Q: What does revM06 give for monoclinic K$_{4}$CaSnSe$_{2}$Te$_{2}$ (space group Pm)?
A: The calculated min. direct gap is 3.205 eV.

Task: estimate the r²SCAN result for tetragonal IrAuSn$_{4}$ (space group P4/mmm).
Answer: basal-plane resistivity due to electron-phonon scattering at 300 K 22.00 uOhm cm, phonon-limited electrical resistivity ρ$_{c}$ at 300 K 17.23 uOhm cm, λ$_{ep}$ 0.443 and electron MFP at 300 K 8.970 nm

Task: estimate the HSE06+D3(BJ) result for tetragonal SnSe$_{2}$ (space group P$\bar{4}$m2).
Answer: calculated min. direct gap 1.386 eV
Experiment gives SnSe2 (CdI2 type, P-3m1) a smallest direct gap of 1.62 eV (single crystal, 300 K, forbidden direct transitions, optical absorption edge).

Task: estimate the HSE03+SOC result for tetragonal Hf$_{2}$CrIn (space group P4/mmm) (+0.8% uniaxial deformation along [100]).
Answer: DOS within ~0.2 eV of E$_{F}$ 0.407 states/eV per atom, mean magnitude of the group velocity on the Fermi surface 4.026 10⁵ m/s, strain-induced change in total energy 0.639 meV atom⁻¹ and tension-positive uniaxial stress 1.294 GPa

Task: estimate the r²SCAN result for Ti5Cr (space group P4/mmm).
Answer: E$_{f}$ 0.12 eV/atom

Task: estimate the SCAN result for Nb4InC2P (space group P-6m2).
Answer: cell volume per atom 14.8 A^3/atom

Q: What does PBEsol give for monoclinic Na$_{2}$Cd$_{2}$SSe$_{2}$ (space group C2/m)?
A: The bulk modulus is 26 GPa.

Q: What does r²SCAN give for tetragonal MgHgZn$_{2}$S$_{4}$ (space group P$\bar{4}$m2)?
A: The E$_{f}$ is -0.95 eV/atom.

Q: What does PBEsol give for TiCu3 (space group P4/mmm)?
A: The cell volume per atom is 12.4 A^3/atom.

Task: estimate the LAK result for K4IBrCl2F4 (space group Amm2) (remark: doubtful: it includes the strain energy of another functional's geometry).
Answer: mixing enthalpy with respect to I4mm K$_{2}$BrClF$_{2}$ and I4mm K$_{2}$IClF$_{2}$ -1.444 meV atom⁻¹

Task: estimate the HSE03 result for SrCaN4 (space group C2).
Answer: calculated band gap E$_{g}$ 0.00 eV

Task: estimate the B3LYP result for orthorhombic AlP (space group Cmc2$_{1}$).
Answer: calculated band gap E$_{g}$ 3.22 eV
When AlP (F-43m) is measured, the band gap is 2.43 eV.